When a Rh-on-Zr substitution in m-ZrO₂ (spin magnetic moments of 1 and 0 μB in charge states -4 and -5, respectively, metastable in charge state -4) is calculated with HSE06 (remark: one charge is never the lowest (negative U); it has rearranged away from the named sites; one vibration describes it poorly; such values missed their lab check), the Huang Rhys factor (charge -4, from the geometry of charge -5) is 53, the effective phonon energy (charge -4, along the -4/-5 configuration coordinate) is 15 meV, the Huang Rhys factor (charge -5, from the geometry of charge -4) is 78 and the effective phonon energy (charge -5, along the -4/-5 configuration coordinate) is 20 meV.
We ran ωB97M-V/SMD//B3LYP-D4 with no outer waters on the aqueous [TeOF₅]⁻ ion (S = 0 state in an octahedral environment) and found that its HOMO energy is -11.530 eV, its LUMO energy (may be a diffuse state) is -1.221 eV, its continuum solvation energy is -202.2 kJ/mol and its dipole moment (about the center of mass) is 1.77 D.
We ran harmonic transition-state theory on r2SCAN+rVV10//rev-vdW-DF2 on the surface reaction MoF₅* + Si* → MoF₄* + SiF* on the Si-terminated (112) surface of tetragonal MoSi₂ (remark: the same calculation in rev-vdW-DF2 missed its lab check on barriers; the surface itself rearranges; further bonds break past the saddle) and found that its log10 of the backward rate constant in s⁻¹ (300 °C, per site at unit coverages) is 1.2.
When Al-segregated Mo(110)/3C-SiC(111) coincidence interface, Si-terminated (1 solute per 0.84 nm², 6:5 surface unit cell match, twist angle 19.5°, SiC strain 2.3% and 0.2%) is calculated with r2SCAN (remark: this method missed its lab check; an idealized interface, with no sites tried inside the SiC), the Rice-Wang change in the work of separation per solute atom (negative if embrittling) (solute on the Mo fracture surface) is -1.07 eV and the change in the work of separation per area (solute on the Mo fracture surface) is -0.20 J/m².
When a P-on-B substitution in BN in F4̄3m (charge state q = 0) is calculated with HSE06 (partly with r2SCAN force constants) + T-matrix (remark: not checked against measurements; from a small supercell, whose images affect the defect strongly), the resonant phonon-scattering frequency is 9.3 THz.
We ran HSE06 on r2SCAN geometries on an O atom (bonded to 1 In, 1 Ga and 1 Zn; 2.41 Å from the defect) at an O vacancy holding one H (charge -1; as H on metal; the missing O was bonded to 1 In and 2 Zn; nearest metals In at 1.7 Å, Zn at 1.8 Å, Zn at 1.9 Å, Zn at 2.5 Å and Zn at 3.2 Å) in amorphous InGaZnO4 of low density (5.24 g/cm³) (remark: such values missed their lab check; a learned potential made the glass; metals trap two of the electrons, and in HSE06 such forms are almost never as stable as charge +1) and found that its quadrupole coupling C_Q of ¹⁷O is 5.03 MHz.
We ran PBEsol on Ba-doped tetragonal (P42/nmc) ZrO₂ with Ba on 3.12% of cation sites and compensating vacancies on 1.56% of O sites (lattice-matched to the polar phase's (111) plane under -1% biaxial strain, own minimum-energy orientation, cation disorder from a single Zr₃₁BaO₆₃ SQS) (remark: not checked against measurements) and found that its shortest edge of the pseudocubic cell is 5.089 Å, its middle edge of the pseudocubic cell is 5.093 Å and its longest edge of the pseudocubic cell is 5.197 Å.
We ran r2SCAN+rVV10 on the reaction O-H* + Ti(OiPr)4 → O-Ti(OiPr)3* + iPrOH (first ligand exchange) on hydroxylated α-Al2O3(0001), with 15.3 bridging OH per nm² (1.37 nm² cell) (remark: not checked against measurements) and found that its adsorption energy before reaction (negative if bound) is -1.66 eV, its reaction energy (from the separated reactants to the separated products) is -0.88 eV, its reaction energy (from the separated reactants to the separated products, at the best site found) is -1.26 eV, its reaction energy (from the separated reactants to the adsorbed products, before desorption) is -1.79 eV and its desorption energy of the gaseous product is 0.90 eV.
We ran optB88-vdW//r2SCAN+rVV10 on the reaction [C4H9O3P]H* + MoOCl4 → [C4H9O3P]MoOCl3* + HCl at a full inhibitor layer of butylphosphonic acid (bound by BuPO3H2 → PC4H10O3* + ½ H2; 5.6 per nm²), less one molecule per cell, on pristine (100) surface of TiN (lateral cell area: 1.78 nm²) (remark: not checked against measurements) and found that its transition-state energy (relative to the separated reactants) is -0.20 eV, its reaction energy (from the separated reactants to the adsorbed products) is -1.42 eV and its reaction energy (from the separated reactants to the separated products) is -0.92 eV.
When a surface Al atom (bonded to 6 Ru and 4 Al, and to Ga of the adsorbate; 0.1 Å below the adsorbate-free surface's top heavy atom; one of 2 alike) beside reacted GaEt3 (split into C2H5Ga (on Al and Ru) and 2 × C2H5 (on Ru)) on bare RuAl(110) (coverage 1.00 per nm²) is calculated with r2SCAN ΔSCF on r2SCAN+rVV10 geometries (remark: its lab check passed, but had no case like this; other products may be lower), the core-level Al 2p3/2 binding-energy shift (relative to the substrate's own line) is 0.73 eV, the initial-state part of the Al 2p3/2 shift (relative to the substrate's own line) is 0.79 eV and the final-state (screening) part of the Al 2p3/2 shift (relative to the substrate's own line) is -0.06 eV.
We ran r2SCAN+rVV10 on single Cu atom on freestanding monolayer h-BN with a divacancy (remark: this method missed its lab check) and found that its binding energy (at its deepest site, against the free atom, positive if bound) is 6.80 eV, its energy relative to bulk Cu (at its deepest site) is -2.66 eV and its energy relative to an adatom on the pristine sheet (at its deepest site) is -6.22 eV.
We ran B2GP-PLYP-D3(BJ)//ωB97X-D3(BJ) on the gas-phase dissociative ionization e⁻ + Sn(iPr) → Sn⁺ + iPr + 2 e⁻ (remark: not checked against measurements) and found that its thermochemical threshold energy at 0 K is 8.94 eV.
When Sb at a substitutional site paired with Ge at a substitutional site in diamond cubic Si (charge state +1) is calculated with r2SCAN (remark: such values missed their lab check; one k-point can split like atoms by about 0.3 eV; the frozen core may make Si's shifts 10 to 20% too large), the initial-state Si 2p binding-energy shift from the perfect crystal (mean over 3 atoms 3.0 Å from the defect's centre) is 0.37 eV, the initial-state Si 2p binding-energy shift from the perfect crystal (mean over 3 atoms 3.2 Å from the defect's centre) is 0.62 eV, the initial-state Si 2p binding-energy shift from the perfect crystal (mean over 5 atoms 4.0 Å from the defect's centre) is 0.28 eV, the initial-state Si 2p binding-energy shift from the perfect crystal (mean over 2 atoms 4.1 Å from the defect's centre) is 0.32 eV and the initial-state Si 2p binding-energy shift from the perfect crystal (mean over 3 atoms 4.8 Å from the defect's centre) is 0.21 eV.
When an unsupported (001) nanosheet comprising 6 cationic layers of orthorhombic Pbcn-HfO₂ (top and bottom surfaces each with 1 H₂O added per 28 Å², Miller indices of the 4.9 × 5.7 × 5.2 Å cell) is calculated with LDA on r2SCAN+rVV10 geometries (remark: not checked against measurements), the energy relative to the bulk monoclinic (P21/c) phase and free H2O at 0 K is 374.3 meV per cation and the energy of the crystal that it was cut from relative to the bulk monoclinic (P21/c) phase is 184.9 meV per cation.
We ran r2SCAN on a H interstitial defect in TiB₂ in P6/mmm (lowest-energy site, H coordinated by 1 B and 3 Ti) and found that its vibrational energy ħω of H in the fixed host (lowest of three modes) is 117 meV, its vibrational energy ħω of H in the fixed host (middle of three modes) is 191 meV and its vibrational energy ħω of H in the fixed host (highest of three modes) is 191 meV.
We ran binary-encounter-Bethe (BEB) theory on Hartree-Fock orbitals with an ωB97M-V threshold on gaseous W(NtBu)2 (name: bis(tert-butylimido)tungsten) (remark: not checked against measurements; Hartree-Fock's electronic state may differ from DFT's; spin-contaminated) and found that its electron-impact ionization rate coefficient (Maxwellian electrons, kT = 2 eV) is 1.6e-15 m³/s, its electron-impact ionization rate coefficient (Maxwellian electrons, kT = 3 eV) is 8.6e-15 m³/s, its electron-impact ionization rate coefficient (Maxwellian electrons, kT = 5 eV) is 4.6e-14 m³/s and its electron-impact ionization rate coefficient (Maxwellian electrons, kT = 10 eV) is 2.2e-13 m³/s.
We ran B2GP-PLYP-D3(BJ)//ωB97X-D3(BJ) on the gas-phase dissociative electron attachment e⁻ + AcOnBu → CH3CH2CH2CHOC(O)CH3 + H⁻ (parent molecule: butyl acetate) (remark: not checked against measurements) and found that its thermochemical threshold energy at 0 K is 3.55 eV.
We ran r2SCAN+rVV10 on the reaction Si-CH3 + HBr → Si-Br + CH4 of one molecule with one Si-CH3 bond in organosilicate glass (SiCOH) with two methyl groups to three Si (modelled as Si27C18O45H54) (at one 1.85 Å bond picked as typical, with the attacked Si bonded to 3 O and 1 C, and the leaving C to 3 H and 1 Si at angles of 108°, 112° and 113° to the bond) (remark: not checked against measurements; the glass is a bond-switching model) and found that its energy of the molecule beside the bond before it reacts (relative to the free gas and the empty glass) is -0.35 eV.
When SiMe2(NMe2)2 adsorbed on bare Co(0001) (coverage 1.19 per nm², intact) is calculated with r2SCAN+rVV10, the deformation energy of the surface is 0.34 eV, the deformation energy of the adsorbate is 0.64 eV, the interaction energy of the deformed adsorbate and surface is -2.37 eV and the nonlocal dispersion term of the adsorption energy is -0.92 eV.
When gaseous TiCl2(NMe2)2 (name: dichlorobis(dimethylamido)titanium) is calculated with ωB97X-D3(BJ), the N-Ti-N angle is 106 degrees.
When BaMgGe in P4/nmm (structure optimized with r2SCAN) is calculated with LAK (remark: its Fermi surface is small, so slight doping could change this greatly), the product ρλ of resistivity and mean free path (constant mean free path, along a) is 136 ×10⁻¹⁶ Ω m², the product ρλ of resistivity and mean free path (constant mean free path, along c) is 305 ×10⁻¹⁶ Ω m² and the product ρλ of resistivity and mean free path (constant mean free path, from the conductivity's mean over directions) is 167 ×10⁻¹⁶ Ω m².
We ran transition-state theory with Eckart tunneling on ωB97M-V//ωB97X-D3(BJ) on the gas-phase reaction H2O + cyclo[NHSiH2NHSiH2] → NH2SiH2NHSiH2OH (second reactant: a molecular model of a silazane ring of two Si; surface modeled: silicon nitride) (remark: not checked against measurements; a structure keeps a stray imaginary mode) and found that its log10 of the reaction probability per collision (100 °C, high-pressure limit) is -12.2, its log10 of the reaction probability per collision (200 °C, high-pressure limit) is -10.6, its log10 of the reaction probability per collision (300 °C, high-pressure limit) is -9.5 and its log10 of the reaction probability per collision (400 °C, high-pressure limit) is -8.7.
We ran HSEsol on a Sn-on-Zn substitution in B4 ZnO (lowest formation energy configuration for each q) (remark: not checked against measurements) and found that its transition level above valence band (+2/+1) is 1.92 eV, its pressure coefficient of the transition level's height above the valence band (+2/+1) is 5 meV/GPa and its pressure coefficient of the transition level's depth below the conduction band (+2/+1) is 10 meV/GPa.
We ran optB88-vdW//rev-vdW-DF2 on the reaction RhO(MeCp)* → Rh(MeCp)* + O* on Rh(211) (remark: this method puts whole depositions too far uphill) and found that its reaction energy (each species adsorbed separately) is -0.46 eV.